Calculated properties

Co35Al65 in the amorphous state, melt-quenched, ferromagnetic initial moments, static lattice | PBEsol + Kubo-Greenwood (remark: this method missed its lab check on glasses; a learned potential made the glass) | residual resistivity of the parallel spin channel taken alone 400 μΩ cm | ρ0↓ with ↓ antiparallel to the starting moments 400 μΩ cm
cubic AlNi [Pm-3m, No. 221], niobium atoms randomly occupying aluminum lattice sites, defect concentration 12% on the Al sublattice, 6.1 per 100 sites overall, FM starting configuration, frozen lattice, orientationally averaged | PBEsol + Kubo-Greenwood | ρ0↑ (↑ = spin parallel to the starting moments) 150 μΩ cm | spin-resolved residual resistivity for spin opposite to the starting magnetization 150 μΩ cm
TiSi [Pnma], antisite disorder, long-range order parameter 0.75, where 1 is ordered and 0 random, begun with parallel moments, atoms at rest, averaged over directions | r²SCAN + Kubo-Greenwood on PBEsol geometries (remark: not checked against measurements; may be somewhat high, as the method gives the perfect crystal a resistivity too; the host has few or slow carriers, so it may be off severalfold; the lattice partly rebuilt itself on relaxing; a cell changed shape, which a film might not allow; this functional tends to overestimate metals' moments; relaxed without spin) | ρ0↑ (↑ = spin parallel to the starting moments) 380 μΩ cm | spin-resolved residual resistivity for spin opposite to the starting magnetization 390 μΩ cm
Ni48Al12N40 in the amorphous state, melt-quenched, ferromagnetic initial moments, static lattice | LDA + Kubo-Greenwood on PBEsol geometries (remark: the same calculation in PBEsol missed its lab check on glasses; the true value may be far higher, owing to localization; some light atoms bonded to each other; partly a metal with trapped N2 molecules; its elements have begun to separate, so it may depend on the cell's size; not fully relaxed; a learned potential made the glass) | residual resistivity of the parallel spin channel taken alone 630 μΩ cm | ρ0↓ with ↓ antiparallel to the starting moments 630 μΩ cm
VSi2 in the amorphous state, melt-quenched, ferromagnetic initial moments, static lattice | r²SCAN + Kubo-Greenwood on PBEsol geometries (remark: the same calculation in PBEsol missed its lab check on glasses; such Si-rich glasses come out far too low; some moments ended antiparallel, which may not be the lowest order; not fully relaxed; this functional tends to overestimate metals' moments; a learned potential made the glass) | residual resistivity of the parallel spin channel taken alone 480 μΩ cm | ρ0↓ with ↓ antiparallel to the starting moments 410 μΩ cm